We ran transition-state theory on ωB97M-V//PBE0-D3(BJ) on the gas-phase reaction WO(OiPr)4 → W(O)H(OiPr)3 + Me2CO (remark: not checked against measurements) and found that its log10 of the HPL rate constant k∞ in s⁻¹ at 200 °C is -6.4, its log10 of the HPL rate constant k∞ in s⁻¹ at 300 °C is -2.9 and its log10 of the HPL rate constant k∞ in s⁻¹ at 400 °C is -0.5.
When B at an interstitial site (B_i) in alpha-quartz SiO2 (charge -1, atom: B with 1 O at 1.31 Å and 2 Si at 1.96 to 1.98 Å, part of the defect) is calculated with PBEsol ΔSCF on r2SCAN geometries (remark: such values missed their lab check, which had only other elements), the B 1s core-level shift with respect to B_Si in the -1 charge state is -3.00 eV.
We ran rev-vdW-DF2 on H2O* + Cl* -> HCl* + OH* on Rh (111) (remark: this method missed its lab check; only an estimate, as no saddle converged; the top lies below the separated reactants or products) and found that its activation energy Ea (reference: reactants adsorbed separately) is 1.46 eV.
When copper interstitial in amorphous W2N (relaxed from the largest voids, mean over sites) is calculated with r2SCAN (remark: a learned potential made the glass), the q_Bader(Cu) at the energy minimum is 0.17 e, the Bader atomic volume of Cu in the relaxed resting position is 11.4 Å^3, the m_Cu at the local minimum is 0.0 μB and the relaxed NN distance around Cu is 2.03 Å.
When an O atom (bonded to 2 Ga and 1 Zn at 1.82 to 1.99 Å) in amorphous In-Ga-Zn oxide (In:Ga:Zn = 1:2:1) (defect-free, quenched sample 2) is calculated with LAK on r2SCAN geometries (remark: such values missed their lab check; a learned potential made the glass), the ¹⁷O quadrupolar coupling constant C_Q is 5.00 MHz.
When gaseous SbCl3(PMe3) is calculated with PBE0-D3(BJ), the d_Sb-Cl (central atom-ligand bond) is 2.504 Å, the d_Sb-P (central atom-ligand bond) is 2.562 Å, the IAO atomic charge at the Sb center is 0.95 e and the net Bader charge on the Sb center is 1.48 e.
When substitutional N on the O site neighboring substitutional Al on the Hf site (NO–AlHf) in monoclinic HfO2 (P21/c) (charge -1, spin 1/2, on the O site with 3 Hf at a mean 2.08 Å, about C1 symmetry, nucleus: O with 3 Hf at 2.04 to 2.14 Å, 2.81 Å from the atom with the most spin) is calculated with r2SCAN on HSE06 geometries (remark: this charge is never the stable one), the ¹⁷O quadrupole coupling constant is 0.75 MHz and the Voronoi atomic spin population ρ is 0.033 electrons.
When MoO2Br2 adsorbed on a full inhibitor layer of bis(dimethylamino)dimethylsilane (bound by SiMe2(NMe2)2 → SiC6H17N2* + ½ H2; 2.0 per nm²) on clean Mo(110) surface (1.54 nm² cell, gas at 10 Pa) is calculated with transition-state theory on r2SCAN+rVV10 (remark: not checked against measurements; it binds more strongly between the inhibitors; the adsorbed precursor is ionized, so this holds only at about one per cell; with estimated vibrations), the log10 of the equilibrium fractional coverage of the molecular (non-dissociated) precursor state at 400 °C, ignoring its reactions is -2.3.
We ran DLPNO-CCSD(T)/CBS//B3LYP-D4 plus ωB97M-V/SMD solvation on the reaction of F⁻ with the Si(SiH3)3–Br cluster model of halogen-etched Si that breaks the Si–Br bond in water (3 further explicit waters, etchant at 1 mol/L, associative path) (remark: this method missed its lab check; the change with temperature is unreliable; rough, as its top isn't a saddle) and found that its log10(k_Eyring/s⁻¹) per bond at 80 °C with 1 mol/L etchant is 2.3.
We ran PBE0-D3(BJ) on r2SCAN+rVV10 geometries on the reaction Si-N + H2S → Si-SH + H-N of one molecule with one Si-N bond in hydrogenated amorphous silicon nitride (a-SiN:H, 20 at.% H, Si44N62H26 supercell) (at one 1.79 Å bond picked for a low transition state, for a low product and as typical, with the attacked Si bonded to 1 H and 3 N, and the leaving N to 1 H and 2 Si at angles of 109° and 136° to the bond) (remark: not checked against measurements; the glass is a bond-switching model; includes a lasting rearrangement of the glass) and found that its energy of the unreacted molecule adjacent to the bond vs. the isolated molecule and guest-free glass is -0.21 eV.
We ran HSE06+rVV10 on r2SCAN+rVV10 geometries on single In atom on freestanding 1H-MoS2 monolayer with an S divacancy formed by removing the top and bottom S atoms of one column (remark: not checked against measurements) and found that its through-sheet diffusion barrier from where the atom lands is 3.50 eV.
When atomic O adsorbed on Ru(0001) precovered with 1.3 chd per nm² (1.59 nm² cell, chd: 1,3-cyclohexadiene) is calculated with rev-vdW-DF2 (remark: this method missed its lab check on clean surfaces; the search may have missed a lower arrangement of the layer), the E_form using H2O gas and H2 gas as references is -0.62 eV.
We ran r2SCAN on r2SCAN+rVV10 geometries on a Zr atom (bonded to 4 Cl, and to 2 Si of the surface) of intact adsorbed ZrCl4 on unpassivated silicon (100) in the p(2×2) tilted-dimer structure (coverage 0.85 per nm²) (remark: partly dissociated, with a bond stretched by over 18%; at best metastable, as a reacted form is lower) and found that its ground-state QTAIM charge of Zr is 2.03 e.
When an O atom (bonded to 1 In and 2 Ga at 1.86 to 2.17 Å) in amorphous In-Ga oxide (In:Ga = 1:2) (defect-free, quenched sample 1) is calculated with r2SCAN (remark: such values missed their lab check; a learned potential made the glass), the ¹⁷O quadrupolar coupling constant C_Q is -4.42 MHz and the asymmetry ηQ of the quadrupole coupling tensor is 0.64.
We ran r2SCAN+rVV10 on a single Si adatom on clean NiSi(010) (Pnma setting with b as the shortest axis) (remark: not checked against measurements; the thin slab distorts; the surface is metastable, as it has a lower form) and found that its Ead, free-atom reference (negative for exothermic adsorption) is -5.431 eV.
When Y,Ti-codoped t-Hf0.5Zr0.5O2 (P42/nmc) with 12.5% Y and 6.25% Ti on the cation sublattice and 3.12% of O sites vacant for charge compensation (stress-free, one quasi-random Hf13Zr13Y4Ti2O62 cell) is calculated with HSE06 (remark: not checked against measurements; the tetragonal cell is distorted, and is tetragonal only on average), the smallest pseudocubic lattice constant is 5.099 Å, the intermediate edge length of the pseudocubic cell is 5.115 Å and the longest pseudocubic lattice parameter is 5.190 Å.
We ran HSE06 on F at an interstitial site neighboring substitutional Li on the Zn site (F_i–Li_Zn) in Ga1 In1 O4 Zn1 (P2/m) (with its cations ordered, in its lowest form at each charge) (remark: the pair may not be bound; not checked against measurements) and found that its formation energy relative to the unstrained crystal at -1.5% hydrostatic volume strain, charge -2, Fermi energy at the valence band edge is 77 meV, its formation energy relative to the unstrained crystal at +1.5% hydrostatic volume strain, charge -2, Fermi energy at the valence band edge is -100 meV, its ΔE_form (-2% biaxial strain, (001) plane, q = -2, EF at VBM) is 461 meV, its ΔE_form (+2% biaxial strain, (001) plane, q = -2, EF at VBM) is -548 meV, its ΔEf (q = -2, EF = E_VBM) at -1% strain under uniaxial stress along [100] is 59 meV and its ΔEf (q = -2, EF = E_VBM) at +1% strain under uniaxial stress along [100] is -61 meV.
We ran LAK on r2SCAN geometries on an O atom (bonded to 1 In, 1 Ga and 1 Zn; 3.62 Å from the defect) at interstitial H (charge -1; as a hydroxyl; nearest metals Ga at 2.4 Å, Zn at 2.6 Å, In at 2.7 Å, In at 2.7 Å and Zn at 3.0 Å) in amorphous oxide with a metal composition of In:Ga:Zn = 1:3:6 (remark: such values missed their lab check; a learned potential made the glass; metals trap two of the electrons, and in HSE06 such forms are almost never as stable as charge +1) and found that its ¹⁷O quadrupolar coupling constant C_Q is 3.40 MHz.
When h-BN monolayer, free-standing, with a 21.8° tilt grain boundary of 5- and 7-membered rings with like-atom B-B bonds, and one Nb atom is calculated with rev-vdW-DF2 on r2SCAN+rVV10 geometries (remark: the same calculation in r2SCAN+rVV10 missed its lab check), the depth of the deepest binding site below the free-atom energy (positive if bound) is 1.58 eV, the penetration transition-state energy vs. free atom is 0.62 eV, the energy at the most stable site relative to an adatom on the pristine sheet is -0.55 eV and the relative energy of the pass-through transition state (zero: adatom on pristine sheet) is 1.65 eV.
We ran RPBE on vacancy-assisted diffusion of substitutional Mo on Ti sites in alpha-Ti (path: the lowest for long-range travel) (remark: a rival form or path lies close; the same calculation in PBEsol missed its lab check) and found that its migration volume (positive if pressure raises the barrier) is -1.6 Å^3, its strain derivative of the migration barrier for biaxial strain in the (001) plane (tensile positive) is 46 meV/%, its lowest (signed) strain coefficient of the migration energy among orientations, under uniaxial tension along [100] is 7 meV/% and its max. dE_m/dε over orientations (uniaxial stress ∥ [100], tensile ε > 0) is 27 meV/%.
When the gas-phase protolysis Ni(CH2CHCH2)Cp + HCOOH → Ni(HCOO)Cp + CH3CHCH2 is calculated with r2SCAN-D4//ωB97X-D3(BJ) (remark: the same calculation in ωB97M-V missed its lab check on activation energies), the ΔH‡ (298 K, triplet path, vs. separated reactants) is 37.9 kJ/mol.
When Sr and Sn co-doped wurtzite AlN (12.5% and 12.5% of cation sites, respectively) (stress-free, one quasi-random Al36Sr6Sn6N48 cell) is calculated with r2SCAN, the static dielectric constant perpendicular to c at fixed strain is 9.65 and the static k value along c at fixed strain is 10.75.
We ran PBEsol on HSE06 geometries on interstitial N (N_i) in Al1 N1 (charge +1, spin 1, about Cs symmetry, nucleus: Al with 4 N at 1.85 to 1.92 Å, 1.92 Å from the atom with the most spin) and found that its ²⁷Al CQ is 14.0 MHz and its Voronoi atomic spin population ρ is 0.039 electrons.
When single Bi atom on freestanding 1H-TaS2 monolayer with an S divacancy formed by removing the top and bottom S atoms of one column (where it lands, in a periodic sheet of 46 atoms) is calculated with rev-vdW-DF2, the electron work function at the surface on the atom's side is 5.72 eV.